Calculated properties

| Crystal | Space group | System | Method | Remark | Result |
|---|---|---|---|---|---|
| beta-Ga2O3 | C2/m | vacancy of O, charge +1, spin 1/2, on the O site with 3 Ga at a mean 1.91 Å, about Cs symmetry | r2SCAN on HSE06 geometries | this charge is never the stable one | net spin on all the Ga atoms 0.62 electrons; net spin on all the O atoms 0.38 electrons |
| hexagonal GaN | - | substitutional Sb on the Ga site, defect charge +1, electron spin 1/2, point symmetry close to C_3v | DD-PBE0 on HSE06 geometries | - | net spin on all the Ga atoms 0.07 electrons; net spin on all the N atoms 0.74 electrons; net spin on all the Sb atoms 0.19 electrons |
| α-quartz SiO₂ | P3₂21 | substitutional Ga on the Si site, q = 0, S = 1/2, approximately C1 symmetry | DD-PBE0 on HSE06 geometries | HSE06, which gave the structure, may spread the hole too far | net spin on all the Ga atoms -0.01 electrons; net spin on all the O atoms 1.01 electrons; net spin on all the Si atoms -0.01 electrons |
| monoclinic InGaZnO₄ | P2/m | Zn-on-Ga antisite defect, Ga and Zn arranged in rows, 0 charge state, total spin 1/2, symmetry close to Cs | r2SCAN on HSE06 geometries | - | net spin on all the Ga atoms -0.01 electrons; net spin on all the In atoms 0.00 electrons; net spin on all the O atoms 0.94 electrons; net spin on all the Zn atoms 0.07 electrons |
| zinc-blende GaP | F-43m | vacancy of P, charge +2, spin 1/2, about C3v symmetry | r2SCAN on HSE06 geometries | this charge is never the stable one | net spin on all the Ga atoms 0.76 electrons; net spin on all the P atoms 0.24 electrons |